Calculated properties

At the DFT-r2SCAN level, V₂SnBaO₈ (No. 12) shows a dNN(V–O) of 1.65 Å, a dNN(Sn–O) of 2.03 Å and a dNN(Ba–O) of 2.75 Å.